{"formula": "unsaturated bond on a Si atom bonded to three N atoms, close to the interface of Si₃N₄ on the polar faces of GaN", "case": "1.0 Å into the amorphous Si3N4 from interface 2, the N face, (000-1), of GaN against Si3N4, total charge 0, reaction: Si-H + H2O → Si-OH + H2", "xc": "HISS", "remark": "one path at one site in one model; not checked against measurements", "IS energy vs. isolated neutral passivated site + H₂O(g) [eV]": -0.07, "E(TS) w.r.t. isolated passivated site (q = 0) + gas-phase H₂O [eV]": 1.97, "E_final − [E(isolated neutral passivated site) + E(H₂O, gas)] [eV]": 0.29}
{"formula": "tetragonal ordered Ge₀.₂₅Si₀.₇₅", "sg": "P4̄m2, no. 115", "case": "Si-site Bi (BiSi), chemically ordered alloy, 2g lattice site, coordination shell of 2 Si and 2 Ge with mean radius 2.38 Å, atoms exchanged with the pure elemental phases", "xc": "HSE", "remark": "not checked against measurements", "defect formation energy at mid-gap [eV]": 1.24, "favoured charge state with the Fermi energy at the middle of the band gap [e]": 1, "formation energy in the +1 charge state with the Fermi level at the valence band maximum [eV]": 0.78, "formation energy in the 0 charge state with the Fermi level at the valence band maximum [eV]": 1.60}
{"formula": "the reaction CH2NH2* → CHNH2* + H* on Si-terminated NbSi2(10-12)", "xc": "optB88-vdW//rev-vdW-DF2", "remark": "the same calculation in rev-vdW-DF2 missed its lab check; the surface itself rearranges", "energy barrier for the surface reaction from the adsorbed initial state [eV]": 1.15}
{"formula": "cubic Ta", "sg": "Im3̄m, no. 229", "case": "(123)[111̄] shear loading, all other σ_ij = 0", "xc": "RPBE", "remark": "the same calculation in r2SCAN missed its lab check; the structure may change to another form before the highest stress; the functionals may not fail in the same way", "theoretical strength in shear τ_th (first local maximum of the Cauchy stress) [GPa]": 9.03}
{"formula": "protonation of adsorbed acac by CH₃CH₂OH* to form Hacac* and CH₃CH₂O* on Mo(110)", "case": "Hacac: acetylacetone (enol), acac: acetylacetonate", "xc": "harmonic transition-state theory on r2SCAN+rVV10//rev-vdW-DF2", "remark": "the same calculation in rev-vdW-DF2 missed its lab check on barriers", "log10 of the reverse reaction rate per site in s⁻¹ at unit coverages and 300 °C": 8.0}
{"formula": "amorphous In-Ga-Zn-O (In:Ga:Zn = 4:2:3)", "case": "O atom (neighbours Ga at 1.82 Å (which has 3 O), Zn at 1.93 Å (4 O), Zn at 1.93 Å (4 O); 2.76 Å from the defect) at an O vacancy (charge +1; the missing O was bonded to 1 In, 1 Ga and 1 Zn; nearest metals Ga at 1.7 Å, In at 2.3 Å, Zn at 2.4 Å, In at 2.9 Å and Zn at 3.2 Å)", "xc": "LAK on r2SCAN geometries", "remark": "a learned potential made the glass; it may ionize in a larger cell; this form is never the stable one in HSE06", "local s spin magnetization inside the PAW sphere [electrons]": 0.007, "p-orbital spin population in the atom's PAW sphere [electrons]": 0.049}
{"formula": "cleavage of the Si–O bond by aqueous OH⁻ in the Si(OH)₃-OSiH₃ cluster model of SiO₂", "case": "associative pathway, 4 additional explicit waters, etchant concentration 1 mol/L", "xc": "r2SCAN-D4/SMD//B3LYP-D4", "remark": "this method missed its lab check", "ΔG(separated reactants → reactant complex) at 25 °C [kJ mol⁻¹]": -25.7, "free energy of TS1 (Si–O formation with H transfer) relative to the isolated reactants at 25 °C [kJ mol⁻¹]": 37.9, "ΔG_IM relative to the sum of the isolated reactants (adduct intermediate, T = 25 °C) [kJ mol⁻¹]": 4.9, "Gibbs energy of the Si–O cleavage transition state (TS2) at 25 °C measured from the reactants at infinite separation [kJ mol⁻¹]": 24.8, "Gibbs free energy of the product complex relative to the separated reactants at 25 °C [kJ mol⁻¹]": -27.7}
{"formula": "the aqueous cleavage of the B-N bond of B(OH)2-NHB(NH2)2 (a cluster model of boron nitride) by acid hydrolysis with H3O⁺", "case": "3 further explicit waters, etchant at 1 mol/L, associative path", "xc": "ωB97M-V/SMD//B3LYP-D4", "remark": "this method missed its lab check", "ΔG(separated reactants → reactant complex) at 25 °C [kJ mol⁻¹]": -9.7, "G(TS1) − G(separated reactants) for B–O formation at 25 °C [kJ mol⁻¹]": 34.2, "ΔG for forming the first intermediate, an adduct, from the separate reactants at 25 °C [kJ mol⁻¹]": 14.7, "free energy of the hydrogen-transfer transition state TS2 with respect to the isolated reactants at 25 °C [kJ mol⁻¹]": 20.9, "ΔG(IM2) relative to isolated reactants (adduct, T = 25 °C) [kJ mol⁻¹]": 15.6, "Gibbs free energy of the product complex relative to the separated reactants at 25 °C [kJ mol⁻¹]": -32.2}
{"formula": "cleavage of the Si–Si bond in the Si cluster model SiF₃-Si(SiH₃)₃ by aqueous OH⁻", "case": "associative pathway, 3 additional explicit waters, etchant concentration 1 mol/L", "xc": "ωB97M-V/SMD//B3LYP-D4", "remark": "this method missed its lab check; no saddle was found, so a constrained structure stands in for it", "electronic energy of TS1 (Si–O bond formation and H transfer) relative to the separated reactants [kJ mol⁻¹]": -28.1}
{"formula": "gas-phase ligand-exchange reaction Si(CH₃)₄ + Si₂H₆ → SiH(CH₃)₃ + CH₃SiH₂SiH₃", "xc": "ωB97X-D3(BJ)", "r(Si–H) for the bond formed in the first product [Å]": 1.49, "Mayer bond order between the newly bonded Si and H atoms in the first product": 0.94, "Hirshfeld charge q(Si) in the first product [e]": 0.36, "Si-C bond length in the second product (bond formed by the reaction) [Å]": 1.88, "Mayer bond order of the new Si-C bond in the second product": 1.11, "Hirshfeld net atomic charge on the silicon atom at the site of reaction in the second product [e]": 0.23}
{"formula": "bare TiN(100) surface", "case": "inhibitor layer of benzotriazole (bound by benzotriazole → C6H4N3* + ½ H2), slab cell with a surface area of 1.78 nm²", "xc": "r2SCAN+rVV10", "remark": "this method missed its lab check on layers' densities and losses; its electronic state is in doubt", "saturation packing density, limited by available sites or by a loss of over 1.3 eV in energy gain relative to the first molecule [molecules per nm²]": 5.0}
{"formula": "c-Si", "case": "C-N pair (C(Si)–Nᵢ), charge 0, spin 1/2, about C1 symmetry, nucleus: Si with 4 Si at 2.36 to 2.44 Å, 5.74 Å from the atom with the most spin", "xc": "PBEsol on HSE06 geometries", "spin-up minus spin-down electron count in the atom's Voronoi cell [electrons]": 0.041}
{"formula": "gas-phase reaction TaCl3(NH2)2 → TaCl3(NH2) + NH2", "xc": "PBE0-D3(BJ)", "remark": "not checked against measurements", "BDE_298 [kJ mol⁻¹]": 346.8, "ΔS_rxn at 298 K and 1 bar [J/(mol K)]": 183}
{"formula": "B-doped layered hexagonal AlN (12.5% of cation sites, layers held flat)", "case": "fully relaxed Al₄₂B₆N₄₈ supercell, one special quasi-random structure", "xc": "r2SCAN+rVV10", "remark": "the same calculation in HSE06 missed its lab check", "calculated band gap (counting any defect levels) [eV]": 3.70}
{"formula": "Si₀.₅Ge₀.₅(100)-(2×1) with one F per dimer atom", "case": "etch step F(g) → F (on the site's own Si), with the surface's Si-Si parted (the first reaction of F• near the Si-Ge back bond of (*Ge)(*Si)SiF2; once the site has reacted with 1 F2), site where one silicon atom initially binds F, F, Si and Ge at 1.59, 1.59, 2.34 and 2.38 Å respectively, in-plane cell area 1.22 nm²", "xc": "HSE06-D3(BJ)//r2SCAN+rVV10", "remark": "not checked against measurements; one random arrangement of the alloy", "product energy with respect to the separated reactants [eV]": -3.80}
{"formula": "4H-SiC", "sg": "P6₃mc, no. 186", "case": "Si-site Ga (GaSi), at the h site of Si, total magnetic moment 1 μ_B for q = 0 and 0 μ_B for q = -1", "xc": "HISS", "remark": "the carrier changes its orbital on the way; from an extrapolated curve; such barriers missed their lab check, and real ones can be far lower", "E_b,p (classical, CC diagram, q = -1 before capture) [eV]": 0.00}
{"formula": "reaction Al(N(CH3)2)3* → Al(N(CH3)2)2* + N(CH3)2* on Al-terminated γ-TiAl(110)", "xc": "harmonic transition-state theory on r2SCAN+rVV10//rev-vdW-DF2", "remark": "the same calculation in rev-vdW-DF2 missed its lab check on barriers; the slab's lower magnetic state isn't used", "log10 k_fwd (s⁻¹) at 200 °C": 5.4, "log10 k_fwd (s⁻¹) at 300 °C": 6.6, "log10 k_fwd (s⁻¹) at 400 °C": 7.5, "log10 of the reverse reaction rate per site in s⁻¹ at unit coverages and 300 °C": 3.7, "log10 of the reactive sticking coefficient at 300 °C": 0.0}
{"formula": "a shorted capacitor of tetragonal (P4mm) BaTiO3 (001) between Pd(001) electrodes", "case": "17 cation planes thick, ending in BaO, fcc Pd strained to fit the film, abrupt single-domain model, planes counted from the interface that the polarization points away from", "xc": "r2SCAN+rVV10", "remark": "not checked against measurements", "layer-averaged cation Bader charge (cation layer 1) [e]": 1.49, "layer-averaged cation Bader charge (cation layer 2) [e]": 2.28, "layer-averaged cation Bader charge (cation layer 3) [e]": 1.56, "layer-averaged cation Bader charge (cation layer 4) [e]": 2.29, "layer-averaged cation Bader charge (cation layer 5) [e]": 1.56, "layer-averaged cation Bader charge (cation layer 6) [e]": 2.29}
{"formula": "cubic Ge", "sg": "Fd3̄m, no. 227", "case": "Cl_i at the 30° Shockley partial, Burgers vector 1/6⟨112⟩, line along ⟨110⟩, glide plane (111), core structure: glide set, with its core atoms paired along the line, one defect per 16.1 Å of line", "xc": "r²SCAN", "nearest-neighbour distance of Cl in the bulk, charge state +1 [Å]": 2.27, "Löwdin charge of Cl in the bulk, charge state +1 [e]": -0.06}
{"formula": "the gas-phase dissociation Hacac → CH3C(O)CHC(CH2)OH + H", "case": "parent molecule: acetylacetone (enol)", "xc": "B2GP-PLYP-D3(BJ)//ωB97X-D3(BJ)", "remark": "not checked against measurements", "bond strength (BDE, 0 K) [eV]": 3.86}
{"formula": "amorphous In-Ga mixed oxide with a molar In-to-Ga ratio of 1:5", "case": "O atom (bonded to 2 In and 1 Ga at 1.91 to 2.19 Å), pristine structure from quench run 1", "xc": "r2SCAN with semicore states", "remark": "such values missed their lab check; a learned potential made the glass; the sign means little, as η is near 1", "nuclear quadrupole coupling constant C_Q of ¹⁷O [MHz]": -3.89}
{"formula": "an isolated pair of neutral Sb and Pb atoms", "case": "lowest electronic state found, relative to the separate atoms", "xc": "scalar-relativistic PBE0", "remark": "not checked against measurements", "pair potential V(r) at r = 0.4 Å [eV]": 8986.9, "pair potential V(r) at r = 0.45 Å [eV]": 6312.7, "pair potential V(r) at r = 0.5 Å [eV]": 4593.5, "pair potential V(r) at r = 0.6 Å [eV]": 2593.4, "pair potential V(r) at r = 0.7 Å [eV]": 1510.5, "pair potential V(r) at r = 0.8 Å [eV]": 915.3}
{"formula": "amorphous SiO2", "case": "reaction Si-O + HBr → Si-Br + H-O of one molecule with one Si-O bond, at one 1.62 Å bond picked for a low product, with the attacked Si bonded to 4 O, and the leaving O to 2 Si at an angle of 143° to the bond", "xc": "transition-state theory on r2SCAN+rVV10", "remark": "not checked against measurements; a learned potential made the glass; no tunnelling or back reaction", "pre-exponential factor including the ZPE term at 900 °C (log10 of the value in s⁻¹)": 11.5}
{"formula": "single Ru adatom on Cu(100) with 0.25 ML Ir substituted into the top layer", "xc": "r2SCAN+rVV10", "remark": "the added element's arrangement is assumed", "minimum adatom–Cu distance at the TS of the lowest-barrier hop [Å]": 2.29, "height above the topmost atom of the clean surface at the saddle point of the lowest-barrier hop [Å]": 1.55, "Bader partial charge at the lowest-barrier hop's transition state [e]": 0.20, "absolute Hirshfeld spin moment of the adatom at the saddle point of the easiest hop [μ_B]": 2.48}
{"formula": "SiF₃⁻ formation from gaseous Si(GeH₃)F₃ by electron-induced dipolar dissociation with loss of GeH₃⁺", "xc": "ωB97M-V//ωB97X-D3(BJ)", "remark": "not checked against measurements", "reaction threshold energy from thermochemistry at 0 K [eV]": 8.77}
{"formula": "amorphous InGaZnO4 of low density (5.53 g/cm³)", "case": "Zn atom (bonded to 4 O; 3.35 Å from the defect) at an O vacancy (charge 0; the missing O was bonded to 3 In and 1 Ga; nearest metals In at 2.2 Å, Ga at 2.2 Å, In at 2.4 Å, In at 2.8 Å and In at 3.0 Å)", "xc": "LAK on r2SCAN geometries", "remark": "such values missed their lab check; a learned potential made the glass", "C_Q (e²qQ/h) of ⁶⁷Zn [MHz]": 22.6}
{"formula": "freestanding ZrO₂ membrane with (211) faces and 5 cation layers, derived from the antipolar orthorhombic Pbca polymorph", "case": "Miller indices referred to a 10.1 × 5.3 × 5.1 Å cell, 4 H₂O adsorbed per 91 Å² surface cell on each side", "xc": "one-shot HSE06 on r2SCAN+rVV10 orbitals and geometries", "remark": "the same calculation in r2SCAN+rVV10 missed its lab check", "surface energy (mean of both faces, relative to the crystal and free H2O at 0 K) [J m-2]": 0.35, "E_ads per H₂O on the clean slab (negative if exothermic) [eV]": -1.136}
{"formula": "gaseous NiFCl", "case": "name: chlorofluoronickel", "xc": "ωB97M-V//ωB97X-D3(BJ)", "ground-state spin multiplicity (2S + 1)": 3}
{"formula": "CH₄/diamond(100)-(2×1) with one H on every dimer atom", "case": "coverage 0.99 × 10¹⁴ cm⁻², molecular state", "xc": "r2SCAN+rVV10", "Bader charge on the adsorbate (net, positive for electron loss) [e]": 0.00, "adsorption-induced change in vacuum level, ΔE_vac [eV]": -0.01}
{"formula": "Hf₀.₅Zr₀.₅O₂:Gd (Pca2₁, 12.5% cation-site substitution, 3.12% of O sites vacant for charge balance)", "case": "one Hf₁₄Zr₁₄Gd₄O₆₂ quasi-random supercell as a single-domain (001) film, equibiaxial strain of +2%, Voigt axes set with 1 on the long axis and 3 on the polarization vector counted from the fluorite structure", "xc": "GGA-PBEsol", "remark": "not checked against measurements", "elastic stiffness constant C11 [GPa]": 234, "elastic stiffness constant C22 [GPa]": 321, "elastic stiffness constant C33 [GPa]": 324, "elastic stiffness constant C23 [GPa]": 105, "elastic stiffness constant C13 [GPa]": 81, "elastic stiffness constant C12 [GPa]": 75}
{"formula": "monoclinic HfO₂", "sg": "P2₁/c, no. 14", "case": "interstitial Cu atom (Cuᵢ), lowest-energy configuration for each charge state", "xc": "r²SCAN", "remark": "not checked against measurements", "relaxation volume at charge +2, Fermi level at the top of the valence band [Å3]": 6.7, "ΔV_rel (q = +2, E_F = E_C) [Å3]": 8.4}
{"formula": "pristine Co(0001)", "case": "reaction Ru(tmm)(CO)3 → C7H5O3Ru* + H* (by C-H scission; Ru(tmm)(CO)3 = tricarbonyl(trimethylenemethane)ruthenium) at a full inhibitor layer of aniline (bound by aniline → C6H6N* + ½ H2; 2.0 per nm²), less one molecule per cell,, at a gas pressure of 10 Pa, in a 1.47 nm² simulation cell", "xc": "transition-state theory on r2SCAN+rVV10", "remark": "not checked against measurements; from a constrained structure, not a true saddle; other bonds change too; the inhibitors move aside, over an unknown barrier; the top may be a constrained point on the way into the layer; with estimated vibrations", "lg(r_net / s⁻¹) per site, competing pathways excluded, T = 150 °C": -3.4, "lg(r_net / s⁻¹) per site, competing pathways excluded, T = 250 °C": -3.1, "lg(r_net / s⁻¹) per site, competing pathways excluded, T = 350 °C": -2.8}